non-crystalline In–Ga–Zn oxide with [In]:[Ga]:[Zn] = 2:1:2, O atom (bonded to 3 In and 1 Zn; 3.89 Å from the defect) at an O vacancy (charge +2; the missing O was bonded to 1 In, 1 Ga and 1 Zn; nearest metals Ga at 1.9 Å, Zn at 2.0 Å, In at 2.6 Å, Ga at 3.3 Å and Ga at 3.3 Å) by r²SCAN (remark: not checked against measurements; a learned potential made the glass; includes a lasting rearrangement of the glass; without the cell's charged background, about 0.2 eV higher per unit of positive charge; with the core hole its sign may differ) → initial-state O 1s core-level shift (CLS) from the mean O binding energy in the defect-free film 0.50 eV, change in the atom's initial-state O 1s binding energy on introducing the defect 0.23 eV
zinc-blende GaAs (F-43m), Se on As's site next to a vacancy of Ga, charge 0, spin 1, about Cs symmetry, nucleus: As with 4 Ga at 2.45 to 2.47 Å, 4.08 Å from the atom with the most spin, mean of 2 alike by HSE (remark: the ground state is unsure) → ⁷⁵As NQCC 15.6 MHz, asymmetry parameter η 0.46, Voronoi atomic spin population ρ 0.045 electrons, net s-electron spin within the atom's projector augmented-wave sphere 0.001 electrons, Np↑ − Np↓ in the atom's PAW sphere 0.027 electrons
F-43m ZnTe host with lithium incorporated at 3.12% of the zinc lattice positions (5.6×10²⁰ cm⁻³), ordered neutral dopants, r2SCAN+rVV10 lattice parameters of the pristine host, spin-orbit coupling neglected by r²SCAN (remark: not checked against measurements) → position of the L conduction-band minimum relative to Ec before doping 0.355 eV, change with doping in the height of the L valley above the conduction band edge -0.007 eV
hafnium oxide (HfO₂), knocked-on oxygen atom, 192-atom baddeleyite supercell (monoclinic, a < b < c, β = 99°) at 0 K, recoiling atom bonded to 4 Hf, launched along [-0.2 -0.29 -1] 33° away from a bonded-neighbour direction, passing the O atom 2.5 Å ahead at 0.9 Å, one trajectory, recoil energy 42.8 eV by r2SCAN molecular dynamics → ΔE_pot at 313.28 fs (relative to the pristine crystal) 20.25 eV, ΔE_pot at 469.72 fs (relative to the pristine crystal) 14.81 eV, ΔE_pot at 702.22 fs (relative to the pristine crystal) 11.15 eV